Computed values

r2SCAN ΔSCF on r2SCAN+rVV10 geometries gives a surface Pt atom (bonded to 9 Pt, and to Cl of the adsorbate; level with the adsorbate-free surface's top heavy atom; one of 4 alike) beside the adsorbed product of the step WCl5 → WCl4* + Cl* on pristine Pt(111) (0.94 nm⁻² coverage) (remark: its lab check passed, but had no case like this; the program warned about the relaxation's electronic state; the product may have lower forms) an E_B(Pt 4f7/2) (E_F = 0, calibrated to one experimental line) of 70.95 eV, a binding energy offset of the platinum 4f7/2 photoemission peak from the substrate's own peak of -0.11 eV, a ΔBE_initial(Pt 4f7/2) vs. substrate peak of -0.21 eV and a final-state contribution to the Pt 4f7/2 core-level shift relative to the substrate peak of 0.10 eV.